Calculated properties

Q: What does RPBE//rev-vdW-DF2 give for HI* on Ru(0001) bearing 1.9 pre-adsorbed 1,3-cyclohexadiene (chd) molecules per nm² (1.59 nm² cell, chd: 1,3-cyclohexadiene) (remark: the same calculation in rev-vdW-DF2 missed its lab check on clean surfaces)?
A: The binding energy to the surface (negative if bound) is 0.12 eV.